DFT results

## N vacancy with added F near the Al2O3/Al0.25Ga0.75N(0001) interface, 4.0 Å into the Al0.25Ga0.75N from interface 1, the Ga face, (0001), of Al0.25Ga0.75N against Al2O3
HISS results
remark: one site in one model; a metastable level in HSE06; the same calculation in HSE06 missed its lab check
E_t − E_v (+2/+1), Al0.25Ga0.75N: 3.29 eV
E_t − E_v (+1/0), Al0.25Ga0.75N: 2.68 eV